When a V_Zn^{0} center (site 2 of 2) in ordered Mg0.25Zn0.75Te (No. 121) (32-atom cell, from the pure elements) is calculated with MACE-MPA-0+D3(BJ) (machine-learned potential), the E_f is 1.84 eV.
When a V_In^{0} center (next to 5 Au and 8 In) in AuIn2 (No. 129) (24-atom cell, In-rich) is calculated with DFT (LDA) (remark: doubtful: it includes the strain energy of another functional's geometry), the E_f is 1.32 eV.
We ran SevenNet-0 (machine-learned potential) on an As_P^{0} center (site 1 of 2) in Ga2Al5P2As5 (No. 8) (42-atom cell, from the pure elements) and found that its E_f is 0.24 eV.
We ran DFT-PBE on a V_Te^{0} center in Cd4S2SeTe (No. 160) (32-atom cell, from the pure elements) (remark: doubtful: it includes the strain energy of another functional's geometry) and found that its E_f is 1.06 eV.
When a neutral Te vacancy (site 3 of 4) in WMoTe4 (P-3m1) (36-atom cell, from the pure elements) is calculated with vdW-DF-cx (remark: doubtful: it includes the strain energy of another functional's geometry), the E_f is 2.91 eV.
When a neutral Ga vacancy in zinc-blende GaN (F-43m) (32-atom cell, N-rich) is calculated with DFT-PBE, the E_f is 6.00 eV.
We ran DFT-PBE on a H_i^{0} center in ordered Ge1.5Si1.5N4 (No. 174) (28-atom cell, from the pure elements) and found that its E_f is 2.64 eV.
When a V_N^{0} center (next to 4 Al and 2 Sc) in ordered Sc0.25Al0.75N (No. 221) (32-atom cell, from the pure elements) is calculated with SevenNet-l3i5 (machine-learned potential), the E_f is 4.54 eV.
We ran DFT-PBE on a V_Ga^{0} center (site 1 of 3) in ordered In0.5Ga1.5O3 (No. 8) (30-atom cell, from the pure elements) and found that its E_f is 8.61 eV.
We ran DFT-r2SCAN on a V_Li^{0} center in MnPd2Li (No. 225) (32-atom cell, from the pure elements) (remark: doubtful: it includes the strain energy of another functional's geometry) and found that its E_f is 1.56 eV.
When a Hg_Cd^{0} center in CdHgSeTe (No. 156) (36-atom cell, from the pure elements) is calculated with DFT (LDA), the E_f is 0.52 eV.
We ran SevenNet-0 (machine-learned potential) on a V_Ga^{0} center (12-fold site) in YCoGa5 (No. 123) (28-atom cell, from the pure elements) and found that its E_f is 0.69 eV.
When a V_C^{0} center (next to 6 Hf) in Hf3MoC4 (No. 166) (32-atom cell, from the pure elements) is calculated with DFT-PBEsol, the E_f is 1.43 eV.
We ran AM05 on a V_Se^{0} center in spinel Sc2MnSe4 (28-atom cell, from the pure elements) (remark: doubtful: it includes the strain energy of another functional's geometry) and found that its E_f is 3.57 eV.
When a V_Al^{0} center (next to 3 As and 1 P) in ordered AlP0.5As0.5 (No. 160) (28-atom cell, from the pure elements) is calculated with PET-OMat-S (machine-learned potential), the E_f is 4.18 eV.
We ran DFT (LDA) on a neutral Sb interstitial in rhombohedral Sb2Te3 (R-3m) (35-atom cell, Sb-rich) (remark: doubtful: it includes the strain energy of another functional's geometry) and found that its E_f is 1.66 eV.